DFT results

PBE predicts that Ta3VO10 [Amm2, no. 38] (shear strain of +3% between the [001] and [100] directions) has an energy relative to the unstrained cell of -1.156 meV/atom and a shear stress of -0.232 GPa.
PET-OMat-S (machine-learned potential) predicts that Ni5B [I4/mmm] (remark: without LO-TO splitting) has a highest zone-center phonon of 677 cm⁻¹.